bare Al(110) following nitrogen adsorption, 17.8 × 10¹⁴ cm⁻² N added, lateral cell area of 0.90 nm²
functional: r2SCAN+rVV10
remark: a rebuilt layer, which a real surface needn't reach; from a provisional projection
mean ICOHP of the intact back bonds to Al before the modification (surface Al bonded to 3 N of the added atoms): -1.86 eV
mean ICOHP of the intact back bonds to Al after the modification (surface Al bonded to 3 N of the added atoms): -0.94 eV